Simulation summary

YCoGa5 (space group P4/mmm), Zr substituting for Y, 1 in 4
functional: DFT-r2SCAN
near-Fermi-level density of states (DOS, window half-width ≈ 0.4 eV): 0.316 states/eV per atom